Compound, Symmetry, Case, Method, Remark, Net moment [μB per atom], experiment
TiAs, P-6m2, -1% biaxial strain in the (0001) plane, HSE06, -, 0.5, -
Fe3GaZn2, P6/mmm, -, LDA, not the ground state, 0.0, -
CuAl2-type iron hemiboride, -, -, HSEsol, -, 1.7, "saturation moment per atom = 1.28 μB (Al2Cu type, bulk magnetic measurements)"
MoVS2Se2, P3m1, at 4 GPa, LDA, -, 0.0, -
NaCeOsH6, F-43m, pressurized to 8 GPa, LDA, -, 0.1, -
MnFeAl, Fmm2, -, rev-vdW-DF2, -, 0.1, -
Ti2PdAl3, R-3m, -, MS1, -, 0.4, -
Sr2K2NiO2Te2, I4/mmm, -, HSE06, not the ground state, 0.2, -
Hf2VPd2, I4/mmm, -, HSE06, -, 0.6, -
CoPt8, I4/mmm, "+1.5% biaxial strain parallel to (001), zero out-of-plane strain", r2SCAN+rVV10, -, 0.5, -
Sr2Mn2OTe2F2, I4/mmm, uniaxially strained by -1.5% along [110], r2SCAN+rVV10, -, 0.0, -
Pt3Ni2Cd, P4/mmm, -, r²SCAN, -, 0.4, -
IrNi7, Fm-3m, -, AM05, -, 0.5, -
bismuth chromite (BiCrO3), R-3c, -, WC, not the ground state, 0.6, "BiCrO3 (C2/c): saturation moment per atom = 0.01 μB (in a saturating field, approximate weak net moment of antiferromagnet, below 120 K)"
BaTiMnSb2O, Pmmm, -, r²SCAN, -, 0.6, -
Li3CrMo2O6, C2/m, -, OFR2, not the ground state, 0.1, -